Simulation summary

Compound	Space group	System	Method	Remark	Result
gas-phase reaction e + AsO → O⁺ + As + 2e	-	-	r2SCAN-D4//ωB97X-D3(BJ)	not checked against measurements	thermochemical threshold energy at 0 K 18.65 eV
Al₃Sc	Pm3̄m, no. 221	ruthenium-for-scandium substitution (Ru_{Sc})	r²SCAN	-	Bader charge of Ru -2.97 e; magnetic moment of Ru 0.0 μB; relaxation volume -6.6 Å³; shortest Ru-Al distance 2.43 Å
α-cristobalite SiO₂(101) surface with 4.9 single silanol groups per nm²	-	band of the O-H stretch of OH bonded to Hf and Si (one mode per cell) at the reacting site before the step Hf-O-H* + SiH3(NiPr2) → Hf-O-SiH3* + HNiPr2 (earlier: HfCl4 binds at O-H and loses Cl as HCl, then H2O replaces the grafted group's Cl with OH, releasing HCl (three times)), 1.6 nm² surface cell	GGA-PBEsol	such values missed their lab check in r2SCAN+rVV10	harmonic wavenumber 3541 cm-1
decomposition of adsorbed CH₂C(C)CH to adsorbed CH₂CC and adsorbed CH on the Ru(101̄1) surface	-	-	rev-vdW-DF2	not checked against measurements	reaction energy (each species adsorbed separately) -0.83 eV